Calculated properties

With PBEsol, we obtain for aluminum and tantalum co-doped ZrO<sub>2</sub>, monoclinic P21/c polymorph, 3.12% and 3.12% of cation sites respectively (stress-free, Zr<sub>30</sub>AlTaO<sub>64</sub> SQS supercell, one configuration) (remark: not checked against measurements) a ΔE relative to the polar Pca2_1 phase of -54.4 meV per formula unit.
Calculations on the silicon nitride wet-etch step in which H2O cleaves the Si-N bond of the model cluster Si(NH<sub>2</sub>)(OH)<sub>2</sub>-NH<sub>2</sub> in aqueous solution (+3 explicit H2O, pure H2O, associative) with DLPNO-CCSD(T)/CBS//B3LYP-D4 plus ωB97M-V/SMD solvation (remark: this method missed its lab check; the change with temperature is unreliable; ωB97M-V's Si-N barriers are far below those from measured etch rates) yield a per-bond log10 TST rate (rate in s⁻¹) in water alone at T = 80 °C of 1.8 and a per-bond log10 TST rate (rate in s⁻¹) in water alone at T = 160 °C of 2.2.
With ωB97M-V//r2SCAN+rVV10, we obtain for the reaction Zr* + 4 F* + HBr(g) → Zr vacancy + ZrF3Br(g) + HF(g) at a top Zr atom (originally bonded to 6 F) on (100) face of β-ZrF<sub>4</sub> (1.54 nm² slab cell) (remark: r2SCAN+rVV10 missed its lab check on which materials etch) a net reaction energy per atom removed of 3.70 eV.
Calculations on the gas-phase dissociation SbOBr⁺ → SbBr⁺ + O with ωB97M-V//ωB97X-D3(BJ) (remark: not checked against measurements) yield a dissociation energy at 0 K of 2.78 eV.
Calculations on MoH(CO)<sub>3</sub> on Mo(110) with rev-vdW-DF2 yield a shortest adsorbate-surface Mo-Mo bond length of 2.47 angstrom, a shortest C-Mo distance (adsorbate C, surface Mo) of 2.05 angstrom, a shortest O-Mo distance (adsorbate O, surface Mo) of 2.09 angstrom, a shortest H-Mo distance (adsorbate H, surface Mo) of 1.92 angstrom, a maximum Mo-C bond length within the adsorbate of 2.40 angstrom and a maximum C-O bond length within the adsorbate of 1.35 angstrom.
With HSE06 on r2SCAN geometries, we obtain for an H atom (neighbours Zn at 1.83 Å (which has 4 O), Zn at 1.88 Å (4 O); nearest O at 2.20 and 2.26 Å) with the most spin in its sphere at interstitial H (charge 0; as H on metal; nearest metals Zn at 1.8 Å, Zn at 1.9 Å, Zn at 2.6 Å, Ga at 2.6 Å and Zn at 3.0 Å) in amorphous phase of In-Ga-Zn-O with 2:1:3 cation stoichiometry (remark: a learned potential made the glass; the structure isn't a minimum in HSE06; this form is never the stable one in HSE06) a s-like net spin within the atom's PAW radius of 0.262 electrons.
With DD-PBE0, we obtain for interstitial F in amorphous InGaZnO4 (cooled at 270 K/ps) (at a site where it rests at charge -1 as a fluoride ion, with F bonded to Ga at 1.97 Å, Ga at 2.03 Å, Fermi level at the conduction band minimum, against ½F2) (remark: a learned potential made the glass; not checked against measurements; one site in one model) a formation energy of the defect in the -1 charge state of -3.92 eV.
With ωB97M-V//ωB97X-D3(BJ), we obtain for the process e⁻ + Ga(SiH<sub>3</sub>)<sub>2</sub> → Ga(SiH<sub>3</sub>) + SiH<sub>3</sub>⁻ (dissociative attachment, gas phase) (remark: not checked against measurements) a minimum energy thermochemically required for the reaction at 0 K of -0.02 eV.
With PBE0-D3(BJ)/SMD//B3LYP-D4 with no outer waters, we obtain for the aqueous conversion of [Si(C2H4NO2)(OH)3] (trigonal bipyramidal, singlet, ligand bound by 1 O on N and 1 carbonyl O, protonated at amide N) to [Si(C2H4NO2)(OH)3] (tetrahedral, singlet, ligand bound by 1 O on N, protonated at amide N) (ligand, in any protonation state: acetohydroxamate) (remark: not checked against measurements) a ΔG° at 25 °C of 6.9 kJ mol⁻¹.
Calculations on CH<sub>3</sub>CH<sub>2</sub>CH<sub>2</sub>CH on Pt(111) with optB88-vdW//rev-vdW-DF2 (remark: the same calculation in rev-vdW-DF2 missed its lab check) yield a reaction energy of formation from gaseous CH<sub>4</sub> and gaseous H<sub>2</sub> of 2.21 eV.
Calculations on gaseous GaMe(AsH3)⁻ (doublet, anion of: (arsine)(methyl)gallium) with ωB97X-D3(BJ) (remark: more diffuse functions might bind the anion more; the ion is at best metastable) yield a zero-point energy of 1.525 eV.
Calculations on the band of the antisymmetric Hf-O stretch of OH bonded to two Hf (mixed with the skeletal bend at Hf bonded to N and six O; 4 modes per cell) on aminated monoclinic HfO2(001), with 3.8 bridging NH2 and 3.8 bridging OH per nm² (1.1 nm² per periodic cell) with r2SCAN+rVV10 (remark: such values missed their lab check in r2SCAN+rVV10; less sure, as it couples to atoms that were held) yield a harmonic wavenumber of the lowest mode in the band of 523 cm^-1 and a harmonic vibrational frequency of the band's highest mode of 540 cm^-1.
With PBEsol on r2SCAN geometries, we obtain for the recoil ejection of Al from the surface of clean Al(100) (kick along the outward normal to the Al atom, which has 8 Al-Al bonds to the surface and is outermost, 1.27 nm² cell at 0 K) (remark: the same calculation in r2SCAN missed its lab check on differences between elements' cohesive energies) an E<sub>removal</sub> (neutral Al to infinite separation, unrelaxed) of 4.42 eV.
Calculations on the antiphase boundary on (110) in RhAl (Pm-3m) (with a shift of 1/2[1-11], after sliding sideways from the ideal structure, under 2% tensile biaxial strain in the plane) with PBEsol on r2SCAN geometries (remark: the same calculation in r2SCAN missed its lab check) yield a planar fault energy of 736 mJ/m².
Calculations on Ge-doped GaN (P63mc, 1.39% of N sites substituted, 6.1×10²⁰ cm⁻³) (without spin-orbit coupling, periodic arrangement of neutral dopant atoms, undoped bulk r2SCAN cell dimensions) with LAK on r2SCAN geometries (remark: not checked against measurements) yield a theoretical mean energy of the second-lowest minority-spin impurity band in the gap (above the valence band edge) of 1.24 eV, a theoretical bottom of the second-lowest minority-spin impurity band in the gap (above the valence band edge) of 1.17 eV, a theoretical top of the second-lowest minority-spin impurity band in the gap (above the valence band edge) of 1.31 eV, a filling of the second-lowest minority-spin impurity band in the gap of 50 %, a share on Ge of the second-lowest minority-spin impurity band in the gap of 31 % and a projection of the second-lowest minority-spin in-gap impurity band onto the atoms adjacent to Ge of 26 %.
Calculations on the P–vacancy complex (PSi–VO) in alpha-quartz O<sub>2</sub>Si (P3<sub>2</sub>21, No. 154) (N↑ − N↓ equivalent to 0 μB at q = +3 and 1 μB at q = +2, higher-lying local minimum at q = +3) with HISS (remark: the pair isn't bound at some charges; an unsure charge correction; such values missed their lab check) yield a Franck–Condon shift d<sub>FC</sub> in charge state +3, from the geometry of charge state +2 of 2.58 eV, a mean number of phonons emitted (Huang–Rhys factor) on relaxing in charge state +3 from the charge +2 geometry of 70, an effective phonon energy at charge +3, +3/+2 configuration coordinate of 33 meV, a Franck–Condon shift d<sub>FC</sub> in charge state +2, from the geometry of charge state +3 of 3.57 eV, a mean number of phonons emitted (Huang–Rhys factor) on relaxing in charge state +2 from the charge +3 geometry of 73 and an effective phonon energy at charge +2, +3/+2 configuration coordinate of 46 meV.
Calculations on H<sub>2</sub>PO<sub>4</sub>⁻-promoted hydrolytic scission of the Si–N bond of the Si3N4 model cluster Si(OH)<sub>3</sub>-N(SiH<sub>3</sub>)<sub>2</sub> in water (3 added explicit waters, c(etchant) = 1 mol/L, along the associative path) with r2SCAN-D4/SMD//B3LYP-D4 (remark: this method missed its lab check; in ωB97M-V/SMD it lies below a neighboring minimum, so is no barrier from that side) yield a Gibbs free energy of TS2 (Si–N bond cleavage with H transfer) relative to the separated reactants at 25 °C of 53.9 kJ mol⁻¹.
With transition-state theory on RPBE//r2SCAN+rVV10, we obtain for the reaction AsH3(g) → AsH2* + H* (dissociative adsorption; AsH2 goes to the Si atom and H to the Ge atom) at the two atoms of one dimer (bare Si and bare Ge) on clean Si(001) 2×1 (in-plane supercell area 2.36 nm²) (remark: r2SCAN+rVV10 missed its lab check on barriers) a log10 of the rate constant in s⁻¹ from the adsorbed state at 800 °C of 9.7 and a log10 of the rate constant in s⁻¹ from the adsorbed state at 1000 °C of 10.2.
With r2SCAN, we obtain for the hcp Ru(0001) / about 5 Å of melt-quenched TaN / hcp Ru(0001) junction (3 small samples computed, value for the lowest in energy, bottom layer written first and top layer last, close-packed atomic rows parallel) (remark: a learned potential made the glass) a ⟨q<sub>Bader</sub>⟩ of interlayer N of -1.60 e and a ⟨q<sub>Bader</sub>⟩ of interlayer Ta of 1.89 e.
Calculations on the breaking of the silicon-silicon bond in SiH<sub>2</sub>(SiH<sub>3</sub>)-SiH<sub>3</sub> (a molecular model of silicon) by HCl under aqueous conditions (microsolvated by 3 additional H2O, c(preassociated etchant) = 1 mol/L, direct path without an adduct) with ωB97M-V/SMD//B3LYP-D4 (remark: this method missed its lab check) yield a ΔG‡ at 25 °C (maximum rise in G from the reactants or any prior minimum) of 126.4 kJ mol⁻¹ and a log₁₀(k<sub>TST</sub>/s⁻¹) per bond (25 °C, [preassociated etchant] = 1 M) of -9.4.
With optB88-vdW//rev-vdW-DF2, we obtain for the reaction MoBr4(g) + 2 Si2H6(g) → MoSi2(s) + 2 SiBr2(g) + 6 H2(g) (remark: this method missed its lab check, putting depositions too far uphill) a ΔE<sub>elec</sub> of reaction of -1.01 eV, a Gibbs reaction energy at 200 °C, all gases at 1 bar each of -3.86 eV, a Gibbs reaction energy at 300 °C, all gases at 1 bar each of -4.39 eV and a Gibbs reaction energy at 400 °C, all gases at 1 bar each of -4.92 eV.
With LC-ωPBE-D3(BJ)/SMD//B3LYP-D4 with no outer waters, we obtain for the aqueous conversion of [Bi(NO3)(H2O)7]²⁺ (square antiprismatic, singlet, ligand bound by 1 O) to [Bi(NO3)(H2O)6]²⁺ (dodecahedral, singlet, ligand bound by 2 O) (balanced by liquid water; ligand, in any protonation state: nitrate) (remark: not checked against measurements) a ΔG° at 25 °C of -8.9 kJ mol⁻¹.
With transition-state theory with Eckart tunneling on PBE0-D3(BJ)//ωB97X-D3(BJ), we obtain for the formation of InCl<sub>2</sub> and CH<sub>3</sub>Cl from InCl<sub>3</sub> and CH<sub>3</sub> via gas-phase abstraction a log10 k<sub>HPL</sub> at 100 °C (k in cm³/molecule/s) of -17.0, a log10 k<sub>HPL</sub> at 200 °C (k in cm³/molecule/s) of -15.8, a log10 k<sub>HPL</sub> at 300 °C (k in cm³/molecule/s) of -15.1 and a log10 k<sub>HPL</sub> at 400 °C (k in cm³/molecule/s) of -14.6.
With HSE06 on r2SCAN+rVV10 geometries, we obtain for P42/nmc tetragonal Hf<sub>0.5</sub>Zr<sub>0.5</sub>O<sub>2</sub>, Ca on 3.12% of cation sites, compensating O vacancies on 1.56% of O sites (epitaxial constraint: polar phase (111), biaxial strain +1%, orientation of lowest energy for this phase, 1 SQS, Zr<sub>16</sub>Hf<sub>15</sub>CaO<sub>63</sub>) (remark: not checked against measurements) a highest occupied level relative to that of the polar Pca2_1 film, aligned at the anions of -0.10 eV and a CBO with respect to the polar Pca21 film, aligned at the anions of 0.46 eV.
Calculations on fluorite-type Ga<sub>2</sub>Pt (r²SCAN geometry) with r2SCAN with spin–orbit coupling + Boltzmann transport with a constant mean free path (remark: the same calculation in r2SCAN missed its lab check) yield an ordinary Hall coefficient for ω<sub>cτ</sub> ≪ 1 at 295 K (R<sub>H</sub> < 0 for electrons) of 0.563 ×10⁻¹⁰ m³/C.
Calculations on interstitial H in amorphous In-Ga-Zn oxide (In:Ga:Zn = 3:1:1) with r2SCAN (remark: a learned potential made the glass; not checked against measurements; leaves out levels buried in the valence band; some of its traps are shallow in r2SCAN, and may ionise in a larger cell) yield a standard deviation over sites of the filled Kohn-Sham defect level (charge -1, as a hydroxyl beside two trapped electrons) of 0.28 eV.
Calculations on the gas-phase reaction Sc(OMe)3 + NH3 → Sc(NH2)(OMe)2 + MeOH with CCSD(T)//PBE0-D3(BJ) (remark: not checked against measurements; the saddle lies below the separated products; the reactants first form a complex; the barrier from the reactants' complex may be much higher) yield a ΔH^‡ at 298 K for one step, referenced to isolated reactants of -30.9 kJ mol⁻¹.
Calculations on the intermediate in the aqueous oxidation of the Ge-H bond of Ge(GeH3)2F-H (a cluster model of germanium) by HO2⁻ (3 further explicit waters, etchant at 1 mol/L, multistep oxidation; at this point: adduct) with B3LYP-D4/C-PCM yield a Ge–H distance to the leaving group of 1.542 angstrom, a new-bond length d(Ge–O) of 2.023 angstrom and an entering group–reaction centre–leaving group bond angle of 85 degrees.
With r2SCAN+rVV10, we obtain for one CO2 molecule in organosilica glass (SiCOH) with Si:CH3 = 3:1 (model composition Si<sub>30</sub>C<sub>10</sub>O<sub>55</sub>H<sub>30</sub>) (at one cell's bottleneck, in a ring of 11 Si and 11 O atoms, centred 2.1 Å from the nearest atom of the undisturbed glass, closest contact O to H 2.34 Å, at the transition state) (remark: the glass is a bond-switching model) a harmonic vibrational frequency of the guest's 7th highest mode with the glass atoms frozen of 80 cm^-1 and a harmonic vibrational frequency of the guest's 8th highest mode with the glass atoms frozen of 60 cm^-1.
With transition-state theory on ωB97M-V//r2SCAN+rVV10, we obtain for 1,2,4-triazole adsorbed on amorphous Si<sub>3</sub>N<sub>4</sub> with 4.3 NH<sub>2</sub> and 4.3 NH per 100 Å² of surface (surface cell area 1.16 nm², p = 10 Pa) (remark: not checked against measurements; one patch of a glass that a learned potential made; the slab has a lower form) a log10 of the equilibrium site occupancy (fraction of sites) by the intact molecule at 250 °C, neglecting reactions of -3.0.
With r2SCAN, we obtain for S substituting for Co at the Σ9 (221)[1-10] symmetric tilt grain boundary in fluorite CoSi2 (solute concentration at the boundary of 1 atom/1.27 nm²) (remark: not checked against measurements) a Rice-Wang change in work of separation per solute atom, solute left in its as-cleaved position (negative if embrittling) of -2.46 eV, a change in ideal work of separation per area, solute remaining where cleavage leaves it of -0.31 J m⁻² and a surface segregation energy from a substitutional site in bulk CoSi<sub>2</sub>, solute left at its as-cleaved site (negative if bound) of -2.44 eV.
Calculations on Si–O bond cleavage in the low-k organosilicate cluster model Si(OSiH<sub>3</sub>)<sub>2</sub>(CH<sub>3</sub>)–OSiH<sub>3</sub> by OH⁻ with N(CH<sub>3</sub>)<sub>4</sub>⁺ in aqueous solution (3 additional explicit water molecules, 1 M preassociated etchant, associative pathway) with ωB97M-V/C-PCM//B3LYP-D4 (remark: this method missed its lab check) yield a ΔG‡ at 25 °C (maximum rise in G from the reactants or any prior minimum) of 51.6 kJ mol⁻¹ and a log₁₀(k<sub>TST</sub>/s⁻¹) per bond (25 °C, [preassociated etchant] = 1 M) of 3.8.